When U-site Ta in UCuSb (P6_3/mmc, No. 194) (1 in 12) is calculated with GGA-PBEsol, the unit-cell edge length a is 4.860 Å, the c lattice constant is 5.531 Å, the mean dopant–neighbour distance over the 14 closest atoms is 3.010 Å and the volumetric strain based on volume per atom is -1.555 %.

When As-site Ge in CuAsSe (Pnma, No. 62) (1 in 8) is calculated with r²SCAN, the unit-cell edge length a is 11.74 Å, the length of lattice vector b is 3.897 Å, the c lattice constant is 5.600 Å, the mean dopant–neighbour distance over the 4 closest atoms is 2.460 Å and the volumetric strain based on volume per atom is -0.293 %.

We ran r²SCAN on I substituting for Se (site 3 of 3) in MgSe (R3m) (1 in 12) and found that its unit-cell edge length a is 4.255 Å, its c lattice constant is 31.04 Å, its mean dopant–neighbour distance over the 4 closest atoms is 3.059 Å and its volumetric strain based on volume per atom is 2.801 %.

When Al-site Ga in Sc4InAlN6 (P2/m, No. 10) (1 in 4) is calculated with r²SCAN, the unit-cell edge length a is 5.499 Å, the length of lattice vector b is 3.173 Å, the c lattice constant is 7.663 Å, the mean dopant–neighbour distance over the 6 closest atoms is 2.205 Å and the volumetric strain based on volume per atom is 0.398 %.

We ran r²SCAN on CdZr3 (Fmmm, No. 69) and found that its unit-cell edge length a is 6.195 Å, its length of lattice vector b is 6.197 Å, its c lattice constant is 9.226 Å, its crystal density is 7.240 g/cm³, its average nearest-neighbour interatomic distance is 3.097 Å and its average distance from Cd to its 12 nearest neighbors is 3.153 Å.

When As-site P in Si3As4 (P-43m, No. 215) (1 in 16) is calculated with r²SCAN, the unit-cell edge length a is 5.311 Å, the mean dopant–neighbour distance over the 3 closest atoms is 2.288 Å and the volumetric strain based on volume per atom is -0.864 %.

When Pb3S2Se (C2/c, No. 15) is calculated with r²SCAN, the unit-cell edge length a is 7.412 Å, the length of lattice vector b is 12.82 Å and the c lattice constant is 7.427 Å.

We ran r²SCAN on AgCuCdSiTe4 (I-4) and found that its unit-cell edge length a is 6.264 Å and its c lattice constant is 12.10 Å.

When O-site Br (site 3 of 4) in Be2La2O5 (C2/c, No. 15) (1 in 20) is calculated with HSE, the unit-cell edge length a is 7.639 Å, the length of lattice vector b is 7.405 Å, the c lattice constant is 7.765 Å, the mean dopant–neighbour distance over the 2 closest atoms is 2.321 Å and the volumetric strain based on volume per atom is 7.449 %.

We ran r²SCAN on Ti-site Mn in TiCu2Al (Fm-3m, No. 225) (1 in 8) and found that its unit-cell edge length a is 5.976 Å, its mean dopant–neighbour distance over the 8 closest atoms is 2.577 Å and its volumetric strain based on volume per atom is -0.234 %.

When Mg substituting for Ti in TiS (P63/mmc) (1 in 18) is calculated with r²SCAN, the unit-cell edge length a is 3.306 Å, the c lattice constant is 6.362 Å, the mean dopant–neighbour distance over the 6 closest atoms is 2.509 Å and the volumetric strain based on volume per atom is 1.554 %.

We ran r²SCAN on Ti-site Pt in NiAs-type titanium(II) selenide (1 in 18) and found that its unit-cell edge length a is 3.501 Å, its c lattice constant is 6.592 Å, its mean dopant–neighbour distance over the 6 closest atoms is 2.634 Å and its volumetric strain based on volume per atom is 2.004 %.

We ran r²SCAN on C-site Ge (next to 6 Ti) in HfTiGaC (P-3m1, No. 164) (1 in 8) and found that its unit-cell edge length a is 3.239 Å, its c lattice constant is 13.64 Å, its mean dopant–neighbour distance over the 6 closest atoms is 2.387 Å and its volumetric strain based on volume per atom is 3.584 %.

We ran r²SCAN on MgCd3Te4 (I-42m, No. 121) and found that its unit-cell edge length a is 6.533 Å and its c lattice constant is 13.07 Å.

When Pb3SSe2 (P2_1/m, No. 11) is calculated with HSE, the unit-cell edge length a is 7.473 Å, the length of lattice vector b is 4.313 Å, the c lattice constant is 10.57 Å, the crystal density is 7.911 g/cm³, the average nearest-neighbour interatomic distance is 3.026 Å and the lattice angle β of the conventional cell is 90.00 degrees.

When Al5As3Sb2 (Imm2, No. 44) is calculated with HSE, the unit-cell edge length a is 4.156 Å, the length of lattice vector b is 20.82 Å, the c lattice constant is 5.855 Å, the crystal density is 3.954 g/cm³, the average nearest-neighbour interatomic distance is 2.499 Å and the separation of the closest pair of atoms is 2.464 Å.

We ran r²SCAN on Ge-site Sn (site 2 of 3) in IrGe4 (P3_121, No. 152) (1 in 24) and found that its unit-cell edge length a is 6.260 Å, its c lattice constant is 7.839 Å, its mean dopant–neighbour distance over the 4 closest atoms is 2.688 Å and its volumetric strain based on volume per atom is 1.473 %.

When Ti3TaC (C2/m) is calculated with r²SCAN, the unit-cell edge length a is 9.684 Å, the length of lattice vector b is 4.246 Å and the c lattice constant is 8.157 Å.

We ran r²SCAN on Ga-site Zn in Y2GaSi2 (P4/mbm, No. 127) (1 in 6) and found that its unit-cell edge length a is 6.941 Å, its c lattice constant is 4.246 Å, its mean dopant–neighbour distance over the 4 closest atoms is 2.723 Å and its volumetric strain based on volume per atom is -0.562 %.

We ran r²SCAN on Mo-site Mg in delta1-molybdenum mononitride (1 in 27) and found that its unit-cell edge length a is 2.862 Å, its c lattice constant is 2.835 Å, its mean dopant–neighbour distance over the 6 closest atoms is 2.201 Å and its volumetric strain based on volume per atom is -0.131 %.

When AgHS (Aem2, No. 39) is calculated with r2SCAN+D3(BJ), the unit-cell edge length a is 4.807 Å, the length of lattice vector b is 7.436 Å, the c lattice constant is 6.077 Å, the crystal density is 4.310 g/cm³, the average nearest-neighbour interatomic distance is 1.695 Å and the mean interlayer distance is 4.807 Å.

When C-site Br in CV2 (P-3m1, No. 164) (1 in 9) is calculated with r²SCAN, the unit-cell edge length a is 2.939 Å, the c lattice constant is 4.540 Å, the mean dopant–neighbour distance over the 6 closest atoms is 2.282 Å and the volumetric strain based on volume per atom is 5.289 %.

When B-site C (6-fold site) in iron tetraboride (Pnnm, No. 58) (1 in 32) is calculated with r²SCAN, the unit-cell edge length a is 4.589 Å, the length of lattice vector b is 5.209 Å, the c lattice constant is 2.974 Å, the mean shortest interatomic distance from the doping site is 1.661 Å and the volumetric strain based on volume per atom is 0.085 %.

When Fe-site Zn in FeCo3Ga2 (P4/mmm, No. 123) (1 in 4) is calculated with GGA-PBEsol, the unit-cell edge length a is 2.846 Å, the c lattice constant is 8.391 Å, the mean dopant–neighbour distance over the 8 closest atoms is 2.456 Å and the volumetric strain based on volume per atom is -0.122 %.

We ran r²SCAN on Ir-site Si in Nb3Ir (Pm-3n, No. 223) (1 in 8) and found that its unit-cell edge length a is 5.140 Å, its mean dopant–neighbour distance over the 12 closest atoms is 2.836 Å and its volumetric strain based on volume per atom is -0.457 %.

When Mg4Cu5Zn (P4/mmm) is calculated with r²SCAN, the unit-cell edge length a is 3.090 Å, the c lattice constant is 15.28 Å, the crystal density is 5.469 g/cm³, the average nearest-neighbour interatomic distance is 2.646 Å and the separation of the closest pair of atoms is 2.547 Å.

We ran r²SCAN on Sr2ZnIn2 (C2/m) and found that its unit-cell edge length a is 11.88 Å, its length of lattice vector b is 4.816 Å and its c lattice constant is 12.01 Å.

When La-site Ca (4-fold site) in La3NbO7 (Cmcm, No. 63) (16.7% Ca) is calculated with r²SCAN, the unit-cell edge length a is 11.12 Å, the length of lattice vector b is 7.600 Å, the c lattice constant is 7.741 Å, the mean dopant–neighbour distance over the 4 closest atoms is 2.410 Å and the volumetric strain based on volume per atom is -0.723 %.

We ran r²SCAN on Ge-site Ti (site 1 of 2) in germanium disulphide (Fdd2, No. 43) (1 in 12) and found that its unit-cell edge length a is 11.70 Å, its length of lattice vector b is 22.62 Å, its c lattice constant is 7.214 Å and its mean dopant–neighbour distance over the 4 closest atoms is 2.366 Å.

We ran r2SCAN+D3(BJ) on Ti-site Nb (next to 3 Se and 3 Te) in Ti2Pd3Te8Se2 (P3m1, No. 156) (1 in 6) and found that its unit-cell edge length a is 3.890 Å, its c lattice constant is 28.70 Å, its mean dopant–neighbour distance over the 6 closest atoms is 2.737 Å and its volumetric strain based on volume per atom is 0.099 %.

We ran r²SCAN on Ca3Ni4Sn4 (I-43m, No. 217) and found that its unit-cell edge length a is 7.717 Å.

When Cs4Ag2PBi (Amm2, No. 38) is calculated with r²SCAN, the unit-cell edge length a is 6.809 Å, the length of lattice vector b is 11.47 Å and the c lattice constant is 8.180 Å.